C (carbon) (Fd-3m, cubic), substitutional Sc (Sc$_\text{C}$), charge 0, spin 1/2, about Cs symmetry, nucleus: C with 4 C at 1.52 to 1.55 Å, 2.25 Å from the atom with the most spin, mean of 2 alike by hybrid DFT (HSE06) → principal ¹³C hyperfine value (smallest in size) 18.8 MHz, principal ¹³C hyperfine value (middle in size) 19.1 MHz, principal ¹³C hyperfine value (largest in size) 27.5 MHz, core-polarization part of the isotropic ¹³C hyperfine coupling -2.42 MHz
4H-carborundum, Ta substituting for Si (Ta$_\text{Si}$), 4H polytype, charge 0, spin 1/2, on the quasi-cubic site of Si, about C1 symmetry, nucleus: C with 3 Si at 1.85 to 1.86 Å and 1 Ta at 2.08 Å, 2.08 Å from the atom with the most spin by hybrid DFT (HSE06) (remark: not fully relaxed) → principal ¹³C hyperfine value (smallest in size) -5.05 MHz, principal ¹³C hyperfine value (middle in size) -11.4 MHz, principal ¹³C hyperfine value (largest in size) -12.6 MHz, core-polarization part of the isotropic ¹³C hyperfine coupling -0.02 MHz